Computed values

Calculations on TaNbN2 (Pmmn) with WC (remark: doubtful: it includes the strain energy of another functional's geometry) yield a formation energy of -1.12 eV per atom.
Calculations on In3Ga2Sb3As2 (Imm2) with DFT (r2SCAN) (remark: doubtful: it includes the strain energy of another functional's geometry) yield a formation energy of -0.27 eV per atom.
With SCAN, we obtain for Al2In5NAs6 (Imm2) (remark: doubtful: it includes the strain energy of another functional's geometry) a formation energy of -0.28 eV per atom.
Calculations on La8N4Te3Se3 (Pm) with MACE-MPA-0 (machine-learned potential) yield a formation energy of -1.77 eV per atom.
With PET-OMat-S (machine-learned potential), we obtain for In3GaAsBi3 (Pmm2) a formation energy of 0.00 eV per atom.
With revPBE, we obtain for BTaC2 (R3m) (remark: doubtful: it includes the strain energy of another functional's geometry) a formation energy of 0.51 eV per atom.
Calculations on Zn3HgSe2Te2 (P3m1) with PET-OMAD-S (machine-learned potential) yield a formation energy of -0.40 eV per atom.
With DFT-PBEsol, we obtain for RbTlO (P4/nmm) a formation energy of -0.83 eV per atom.
Calculations on InTaSe2 (P-6m2) with PET-OMAD-S (machine-learned potential) yield a formation energy of -0.67 eV per atom.
Calculations on Ta2AlCN2 (Pm) with DFT (LDA) (remark: doubtful: it includes the strain energy of another functional's geometry) yield a formation energy of -0.69 eV per atom.
Calculations on Ta2W3MoC6 (Cm) with DFT-PBE (remark: doubtful: it includes the strain energy of another functional's geometry) yield a formation energy of -0.21 eV per atom.
Calculations on MoSeTe (Pmn2_1) with DFT-PBE yield a formation energy of -0.20 eV per atom.
Calculations on MoWSe2Te2 (P3m1) with rev-vdW-DF2 yield a formation energy of -0.35 eV per atom.
Calculations on PtWTi2Si4 (Pm) with DFT (r2SCAN) (remark: doubtful: it includes the strain energy of another functional's geometry) yield a formation energy of -0.42 eV per atom.
With DFT (LDA), we obtain for Sn3C5 (P-43m) a formation energy of 1.22 eV per atom.
With DFT-PBE, we obtain for tetragonal CsPb2Br5 (I4/mcm) a formation energy of -1.27 eV per atom.
Calculations on V2PrCsO7 (Pmc2_1) with PBE+U yield a formation energy of -2.72 eV per atom.
With PET-OMat-S+D3(BJ) (machine-learned potential), we obtain for AlScN2 (R-3m) a formation energy of -1.71 eV per atom.
With DFT (LDA), we obtain for Ga3Sb2As (I-4m2) a formation energy of -0.18 eV per atom.
Calculations on GeSi3O8 (R3m) with DFT (r2SCAN) (remark: doubtful: it includes the strain energy of another functional's geometry) yield a formation energy of -2.56 eV per atom.
Calculations on Al2InSc3N6 (Amm2) with PET-MAD-S 1.6 (machine-learned potential) yield a formation energy of -1.49 eV per atom.
With LAK, we obtain for BiFe4NaO8 (R3m) (remark: not the ground state; doubtful: it includes the strain energy of another functional's geometry) a formation energy of -1.57 eV per atom.
Calculations on IrNiCl6 (C2) with PBE+D3(BJ) yield a formation energy of -0.62 eV per atom.
Calculations on spinel magnesium orthosilicate with DFT-PBEsol yield a formation energy of -2.88 eV per atom. As measured, it has a formation enthalpy of -2127 kJ/mol (ringwoodite, 298 K).
Calculations on Al6CoRu3 (P3m1) with DFT-PBEsol yield a formation energy of -0.41 eV per atom.
With MACE-MPA-0 (machine-learned potential), we obtain for NbVN2 (Pmm2) a formation energy of -0.94 eV per atom.
Calculations on PtCoGeSi (P4mm) with PET-OMat-S (machine-learned potential) yield a formation energy of -0.30 eV per atom.
With rev-vdW-DF2, we obtain for ReSnTe4 (P-6m2) a formation energy of 0.14 eV per atom.
Calculations on Mo2WTaAs4 (Pmm2) with DFT-PBE yield a formation energy of -0.20 eV per atom.
Calculations on PtSn4-type Sn4Ir with PET-MAD-S 1.6 (machine-learned potential) yield a formation energy of -0.15 eV per atom.
With SevenNet-0 (machine-learned potential), we obtain for rock-salt ZrN (Fm-3m) a formation energy of -1.71 eV per atom. In the lab, ZrN (Fm-3m) shows a formation enthalpy of -365.5 kJ/mol (B1).
With DFT-PBE, we obtain for MgHgS2 (P3m1) a formation energy of -0.80 eV per atom.